DFT results

Task: estimate the r2SCAN+U shifted to the HSE06 gap result for Ca2CrNbO6 (I4/m).
Answer: refractive index in the long-wavelength limit 2.15, optical permittivity ε_opt 4.64, index of refraction n for 589 nm light 2.22, double refraction at long wavelengths 0.029, 589 nm birefringence 0.031 and Abbe number 24

As measured, BaSiO3 (P212121) has a refractive index of 1.67.
Q: What does r2SCAN shifted to the HSE06 gap give for BaSiO3 (P-1)?
A: The refractive index in the long-wavelength limit is 1.67, the optical permittivity ε_opt is 2.77, the index of refraction n for 589 nm light is 1.68, the double refraction at long wavelengths is 0.015, the 589 nm birefringence is 0.015 and the Abbe number is 62.

Task: estimate the r2SCAN shifted to the HSE06 gap result for Mg₆Sn₂Ge (P3̄m1, trigonal).
Answer: refractive index in the long-wavelength limit 3.86, optical permittivity ε_opt 14.9, index of refraction n for 589 nm light 5.37, double refraction at long wavelengths 0.017, 589 nm birefringence 0.237 and optical absorption edge at 1 μm⁻¹ (direct transitions only) 1.36 eV

Task: estimate the r2SCAN+rVV10 shifted to the HSE06 gap result for Zr₃TiSe₈ (R3̄m, rhombohedral).
Answer: refractive index in the long-wavelength limit 3.43, optical permittivity ε_opt 11.8, index of refraction n for 589 nm light 5.01, double refraction at long wavelengths 0.825, 589 nm birefringence 1.909 and optical absorption edge at 1 μm⁻¹ (direct transitions only) 1.05 eV